First-principles data

When the etch step (*O)3SiF + H2O(g) → (*O)2SiF(OH) + *OH (H2O breaking the Si-O back bond) on amorphous SiO2 with 1.4 free OH per nm² (at the Si that starts bonded to F at 1.58, O at 1.63, O at 1.63 and O at 1.65 Å, whose 1.65 Å bond breaks, 1.45 nm² cell) is calculated with r²SCAN+rVV10 (remark: one patch of a glass that a learned potential made; one site of one small amorphous model; the surface is metastable, as it has a lower form; charges from the smooth valence density), the atoms-in-molecules charge on the reacting silicon atom in the transition structure is 3.25 e and the atoms-in-molecules charge on the reacting hydrogen atom in the transition structure is 0.70 e.